| Compound | Space group | Theory | Remark | Result |
|---|---|---|---|---|
| BaSi2O5 | Cmce | HSE06 | - | complexity factor of the electrons in HSE06 1; electron mass in HSE06, in the lightest direction 0.40 mₑ; electron mass in HSE06, in the heaviest direction 0.60 mₑ; least vertical distance from the electrons' band to the next, near its edge, in HSE06 0.50 eV; assured complexity factor of the electrons in HSE06 1; assured density-of-states mass of the electrons in HSE06 0.45 mₑ |
| CdAu2SiO4 | I-4 | HSE06 | - | complexity factor of the electrons in HSE06 1; electron mass in HSE06, in the lightest direction 0.54 mₑ; electron mass in HSE06, in the heaviest direction 0.55 mₑ; assured complexity factor of the electrons in HSE06 1; assured density-of-states mass of the electrons in HSE06 0.54 mₑ; least vertical distance from the electrons' band to the next, near its edge, in HSE06, up to 5 eV 4.47 eV |
| LaLuO3 | Pnma | HSE06 | - | complexity factor of the electrons in HSE06 2; electron mass in HSE06, in the lightest direction 2.28 mₑ; electron mass in HSE06, in the heaviest direction 2.54 mₑ; least vertical distance from the electrons' band to the next, near its edge, in HSE06 0.01 eV; assured complexity factor of the electrons in HSE06 2; assured density-of-states mass of the electrons in HSE06 3.87 mₑ |
| thortveitite-type Cd2As2O7 | - | HSE06 | - | complexity factor of the electrons in HSE06 1; electron mass in HSE06, in the lightest direction 0.31 mₑ; electron mass in HSE06, in the heaviest direction 0.33 mₑ; assured complexity factor of the electrons in HSE06 1; assured density-of-states mass of the electrons in HSE06 0.32 mₑ; least vertical distance from the electrons' band to the next, near its edge, in HSE06, up to 5 eV 4.47 eV |
| BaO3 | Aea2 | HSE06 | - | complexity factor of the electrons in HSE06 0.9; electron mass in HSE06, in the lightest direction 1.04 mₑ; electron mass in HSE06, in the heaviest direction 1.52 mₑ; least vertical distance from the electrons' band to the next, near its edge, in HSE06 0.32 eV; assured complexity factor of the electrons in HSE06 0.9; assured density-of-states mass of the electrons in HSE06 1.16 mₑ |
| ScGaN2 | Pmc21 | HSE06 | - | complexity factor of the electrons in HSE06 1.1; electron mass in HSE06, in the lightest direction 0.20 mₑ; electron mass in HSE06, in the heaviest direction 0.45 mₑ; least vertical distance from the electrons' band to the next, near its edge, in HSE06 1.16 eV; assured complexity factor of the electrons in HSE06 1.1; assured density-of-states mass of the electrons in HSE06 0.33 mₑ |
| orthorhombic LaInO3 | Pnma | HSE06 | - | complexity factor of the electrons in HSE06 1; electron mass in HSE06, in the lightest direction 0.40 mₑ; electron mass in HSE06, in the heaviest direction 0.48 mₑ; least vertical distance from the electrons' band to the next, near its edge, in HSE06 2.14 eV; assured complexity factor of the electrons in HSE06 1; assured density-of-states mass of the electrons in HSE06 0.44 mₑ |
| HgSiN2 | Pna21 | HSE06 | - | complexity factor of the electrons in HSE06 1; electron mass in HSE06, in the lightest direction 0.28 mₑ; electron mass in HSE06, in the heaviest direction 0.41 mₑ; least vertical distance from the electrons' band to the next, near its edge, in HSE06 2.2 eV; assured complexity factor of the electrons in HSE06 1; assured density-of-states mass of the electrons in HSE06 0.32 mₑ |
| Mg2Sn3O8 | P63mc | HSE06 | - | complexity factor of the electrons in HSE06 1; electron mass in HSE06, in the lightest direction 0.29 mₑ; electron mass in HSE06, in the heaviest direction 0.37 mₑ; least vertical distance from the electrons' band to the next, near its edge, in HSE06 1.67 eV; assured complexity factor of the electrons in HSE06 1; assured density-of-states mass of the electrons in HSE06 0.31 mₑ |
| delafossite AgInO2 | - | HSE06 | - | complexity factor of the electrons in HSE06 1; electron mass in HSE06, in the lightest direction 0.28 mₑ; electron mass in HSE06, in the heaviest direction 0.37 mₑ; assured complexity factor of the electrons in HSE06 1; assured density-of-states mass of the electrons in HSE06 0.33 mₑ; least vertical distance from the electrons' band to the next, near its edge, in HSE06, up to 5 eV 4.19 eV |
| BiMg2O4 | Fd-3m | HSE06 | without spin-orbit coupling | complexity factor of the electrons in HSE06 1.1; electron mass in HSE06, in the lightest direction 0.67 mₑ; electron mass in HSE06, in the heaviest direction 0.67 mₑ; least vertical distance from the electrons' band to the next, near its edge, in HSE06 0.19 eV; assured complexity factor of the electrons in HSE06 1.1; assured density-of-states mass of the electrons in HSE06 0.71 mₑ |
| LaTaO4 | P4/nbm | HSE06 | - | complexity factor of the electrons in HSE06 1; electron mass in HSE06, in the lightest direction 1.18 mₑ; electron mass in HSE06, in the heaviest direction 2.27 mₑ; least vertical distance from the electrons' band to the next, near its edge, in HSE06 0.16 eV; assured complexity factor of the electrons in HSE06 1; assured density-of-states mass of the electrons in HSE06 1.40 mₑ |
| cubic PbTiO3 | Pm-3m | HSE06 | - | complexity factor of the electrons in HSE06 11.5; electron mass in HSE06, in the lightest direction 0.74 mₑ; electron mass in HSE06, in the heaviest direction 0.74 mₑ; least vertical distance from the electrons' band to the next, near its edge, in HSE06 0.00 eV; assured complexity factor of the electrons in HSE06 5.7; assured density-of-states mass of the electrons in HSE06 2.36 mₑ |
| Mg2InTaO6 | R3 | HSE06 | - | complexity factor of the electrons in HSE06 2.9; electron mass in HSE06, in the lightest direction 1.17 mₑ; electron mass in HSE06, in the heaviest direction 1.19 mₑ; least vertical distance from the electrons' band to the next, near its edge, in HSE06 0.79 eV; assured complexity factor of the electrons in HSE06 2.9; assured density-of-states mass of the electrons in HSE06 2.41 mₑ |
| CaCu2O4 | I41/a | HSE06 | - | complexity factor of the electrons in HSE06 1; electron mass in HSE06, in the lightest direction 1.80 mₑ; electron mass in HSE06, in the heaviest direction 3.18 mₑ; least vertical distance from the electrons' band to the next, near its edge, in HSE06 0.80 eV; assured complexity factor of the electrons in HSE06 1; assured density-of-states mass of the electrons in HSE06 2.14 mₑ |
| aragonite (CaCO3) | - | HSE06 | - | complexity factor of the electrons in HSE06 1; electron mass in HSE06, in the lightest direction 0.95 mₑ; electron mass in HSE06, in the heaviest direction 1.12 mₑ; least vertical distance from the electrons' band to the next, near its edge, in HSE06 0.65 eV; assured complexity factor of the electrons in HSE06 1; assured density-of-states mass of the electrons in HSE06 0.99 mₑ |
| NdHfSbO6 | P312 | HSE06 | without spin-orbit coupling | complexity factor of the electrons in HSE06 1; electron mass in HSE06, in the lightest direction 0.44 mₑ; electron mass in HSE06, in the heaviest direction 0.63 mₑ; least vertical distance from the electrons' band to the next, near its edge, in HSE06 2.43 eV; assured complexity factor of the electrons in HSE06 1; assured density-of-states mass of the electrons in HSE06 0.48 mₑ |
| MgAl2GeN4 | Pc | HSE06 | - | complexity factor of the electrons in HSE06 1; electron mass in HSE06, in the lightest direction 0.27 mₑ; electron mass in HSE06, in the heaviest direction 0.32 mₑ; least vertical distance from the electrons' band to the next, near its edge, in HSE06 1.72 eV; assured complexity factor of the electrons in HSE06 1; assured density-of-states mass of the electrons in HSE06 0.30 mₑ |
| CaAs2O6 | P-31m | HSE06 | - | complexity factor of the electrons in HSE06 1; electron mass in HSE06, in the lightest direction 0.42 mₑ; electron mass in HSE06, in the heaviest direction 0.64 mₑ; least vertical distance from the electrons' band to the next, near its edge, in HSE06 1.87 eV; assured complexity factor of the electrons in HSE06 1; assured density-of-states mass of the electrons in HSE06 0.47 mₑ |
| TlPO3 | P-421c | HSE06 | - | complexity factor of the electrons in HSE06 2; electron mass in HSE06, in the lightest direction 0.64 mₑ; electron mass in HSE06, in the heaviest direction 1.08 mₑ; least vertical distance from the electrons' band to the next, near its edge, in HSE06 0.12 eV; assured complexity factor of the electrons in HSE06 2; assured density-of-states mass of the electrons in HSE06 1.39 mₑ |
| Ruddlesden–Popper Sr3Ti2O7 | I4/mmm | HSE06 | - | complexity factor of the electrons in HSE06 3.4; electron mass in HSE06, in the lightest direction 0.42 mₑ; least vertical distance from the electrons' band to the next, near its edge, in HSE06 0.07 eV; assured complexity factor of the electrons in HSE06 3.4; assured density-of-states mass of the electrons in HSE06 1.41 mₑ; least vertical distance from the electrons' band to the next, near its edge, in HSE06, up to 5 eV 0.07 eV |
| Er2Hf2O7 pyrochlore | - | HSE06 | without spin-orbit coupling | complexity factor of the electrons in HSE06 0.9; electron mass in HSE06, in the lightest direction 0.61 mₑ; electron mass in HSE06, in the heaviest direction 0.61 mₑ; least vertical distance from the electrons' band to the next, near its edge, in HSE06 2.34 eV; assured complexity factor of the electrons in HSE06 0.9; assured density-of-states mass of the electrons in HSE06 0.58 mₑ |
| YGaN2 | Pmc21 | HSE06 | - | complexity factor of the electrons in HSE06 1.1; electron mass in HSE06, in the lightest direction 0.16 mₑ; electron mass in HSE06, in the heaviest direction 0.40 mₑ; least vertical distance from the electrons' band to the next, near its edge, in HSE06 2.09 eV; assured complexity factor of the electrons in HSE06 1.1; assured density-of-states mass of the electrons in HSE06 0.28 mₑ |
| MgZrO3 | R-3 | HSE06 | - | complexity factor of the electrons in HSE06 8.2; electron mass in HSE06, in the lightest direction 2.51 mₑ; electron mass in HSE06, in the heaviest direction 7.16 mₑ; least vertical distance from the electrons' band to the next, near its edge, in HSE06 0.22 eV; assured complexity factor of the electrons in HSE06 8.2; assured density-of-states mass of the electrons in HSE06 10.89 mₑ |
| Ba2Si5N8 | Pmn21 | HSE06 | - | complexity factor of the electrons in HSE06 2.6; electron mass in HSE06, in the lightest direction 0.64 mₑ; electron mass in HSE06, in the heaviest direction 4.45 mₑ; least vertical distance from the electrons' band to the next, near its edge, in HSE06 0.12 eV; assured complexity factor of the electrons in HSE06 2.6; assured density-of-states mass of the electrons in HSE06 2.47 mₑ |
| CaGa2Sb2O7 | R32 | HSE06 | - | complexity factor of the electrons in HSE06 7.3; electron mass in HSE06, in the lightest direction 0.60 mₑ; least vertical distance from the electrons' band to the next, near its edge, in HSE06 1.23 eV; assured complexity factor of the electrons in HSE06 7.3; assured density-of-states mass of the electrons in HSE06 3.40 mₑ; least vertical distance from the electrons' band to the next, near its edge, in HSE06, up to 5 eV 1.23 eV |
| ordered Sn0.5Ge0.5O2 | Cmmm | HSE06 | - | complexity factor of the electrons in HSE06 1; electron mass in HSE06, in the lightest direction 0.21 mₑ; electron mass in HSE06, in the heaviest direction 0.28 mₑ; assured complexity factor of the electrons in HSE06 1; assured density-of-states mass of the electrons in HSE06 0.24 mₑ; least vertical distance from the electrons' band to the next, near its edge, in HSE06, up to 5 eV 4.61 eV |
| MgSb2O6 | P42/mnm | HSE06 | - | complexity factor of the electrons in HSE06 1; electron mass in HSE06, in the lightest direction 0.29 mₑ; electron mass in HSE06, in the heaviest direction 0.34 mₑ; least vertical distance from the electrons' band to the next, near its edge, in HSE06 2.11 eV; assured complexity factor of the electrons in HSE06 1; assured density-of-states mass of the electrons in HSE06 0.32 mₑ |
| Mg2Ge3O8 | P63mc | HSE06 | - | complexity factor of the electrons in HSE06 1; electron mass in HSE06, in the lightest direction 0.31 mₑ; electron mass in HSE06, in the heaviest direction 0.43 mₑ; least vertical distance from the electrons' band to the next, near its edge, in HSE06 1.47 eV; assured complexity factor of the electrons in HSE06 1; assured density-of-states mass of the electrons in HSE06 0.34 mₑ |
| Mg2Ga2O5 | R3m | HSE06 | - | complexity factor of the electrons in HSE06 1; electron mass in HSE06, in the lightest direction 0.28 mₑ; electron mass in HSE06, in the heaviest direction 0.35 mₑ; least vertical distance from the electrons' band to the next, near its edge, in HSE06 1.58 eV; assured complexity factor of the electrons in HSE06 1; assured density-of-states mass of the electrons in HSE06 0.30 mₑ |
| La2CrO6 | C2/c | HSE06 | - | complexity factor of the electrons in HSE06 1.9; electron mass in HSE06, in the lightest direction 2.14 mₑ; electron mass in HSE06, in the heaviest direction 19.12 mₑ; least vertical distance from the electrons' band to the next, near its edge, in HSE06 0.00 eV; assured complexity factor of the electrons in HSE06 1.7; assured density-of-states mass of the electrons in HSE06 4.34 mₑ |
| CdTi(BO3)2 | R-3 | HSE06 | - | complexity factor of the electrons in HSE06 2.6; electron mass in HSE06, in the lightest direction 2.59 mₑ; electron mass in HSE06, in the heaviest direction 3.34 mₑ; least vertical distance from the electrons' band to the next, near its edge, in HSE06 0.10 eV; assured complexity factor of the electrons in HSE06 2.6; assured density-of-states mass of the electrons in HSE06 5.17 mₑ |